Simulation summary

Q: What does HSE12s give for a nanosheet of NbMo3S8 [Cm, monoclinic] (layer count 1)?
A: The electron work function is 6.21 eV.

Task: estimate the r²SCAN result for a (10-10)-oriented La3RhPt2In3 surface [P-62m, hexagonal] (19.9 Å slab).
Answer: calculated electronic band gap 0.00 eV

Q: What does GGA-PBEsol give for CaAg4P2 [Cmmm, orthorhombic]?
A: The electronic density of states near the Fermi level (within about 0.4 eV) is 0.251 states/eV per atom, the shear modulus (VRH average) is 31.01 GPa, the modulus of elasticity (Hill average) is 84.00 GPa and the ν_VRH is 0.354.

Q: What does r²SCAN give for S_F in MgTl2MnF6 [Fm-3m, cubic] (1 out of 18)?
A: The ⟨d_NN⟩ (dopant site, 2-fold coordination) is 2.508 Å and the lattice volume change on a per-atom basis is 3.487 %.

Task: estimate the MACE-MPA-0 (machine-learned potential) result for neutral Vac_Zr (13-fold site) in Zr6MnSn2 [P-62m, hexagonal] (27-atom cell, chemical potentials of the pure elements) (remark: doubtful: it relaxed to a cell whose proportions differ from the given one's by over 8%).
Answer: formation enthalpy 2.33 eV

Q: What does HSE give for a (1 0 0)-oriented LaCN2F surface [Cmcm, orthorhombic] (3.8 Å slab) (remark: doubtful)?
A: The γ_surf is 0.36 J m-2.

Task: estimate the GGA-PBEsol result for BaSrZnP2 [Cmc21].
Answer: formation enthalpy -0.95 eV atom⁻¹

Task: estimate the r²SCAN result for Ta_Y (11-fold site) in Y6NiSb2 [P-62m, hexagonal] (1 out of 18) (remark: doubtful).
Answer: total spin magnetic moment of the cell 8.483 Bohr magnetons

Task: estimate the HSE result for a (0 0 1)-oriented Ge3Te4 surface [C2/m, monoclinic] (12.4 Å slab).
Answer: calculated electronic band gap 0.00 eV

Q: What does HSE give for Ag_Zn in stannite Cu2ZnSiTe4 (1 out of 4)?
A: The calculated widest band gap in the vicinity of the Fermi level is 0.997 eV and the calculated electronic gap between occupied and empty levels is 0.000 eV.
In the lab, undoped Cu2ZnSiTe4 (tetragonal, I-42m) shows a band gap of 1.47 eV.

Task: estimate the HSE result for BeSiSb2 [I-42d].
Answer: calculated widest band gap in the vicinity of the Fermi level 0.956 eV and calculated electronic gap between occupied and empty levels 0.956 eV

Q: What does HSE give for Ti substituting for Hf in Hf3VC4 [Pm-3m] (1 in 12)?
A: The electronic density of states near the Fermi level (within about 0.4 eV) is 0.242 states/eV per atom.